[r2SCAN+rVV10] tetragonal polymorph of Hf₀.₅Zr₀.₅O₂ (P42/nmc), clamped to the polar phase's (011) plane at -2% biaxial strain, in its own lowest orientation, one quasi-random Hf16Zr16O64 cell: average Born effective charge of Hf = 5.34 e, average Born effective charge of Zr = 5.43 e, average Born effective charge of O = -2.69 e